Calculations on diamond(100)-(2×1), with one H on each dimer atom, after adsorbing 15.8 O per nm² (1.01 nm² cell) with r²SCAN+rVV10 (remark: from a provisional projection) yield a mean O-C ICOHP (added O bonded to 1 C and 1 H) of -12.81 eV, a mean O-C bond order ICOBI (added O bonded to 1 C and 1 H) of 0.99, a mean O-H ICOHP (added O bonded to 1 C and 1 H) of -8.89 eV and a mean O-H bond order ICOBI (added O bonded to 1 C and 1 H) of 0.67.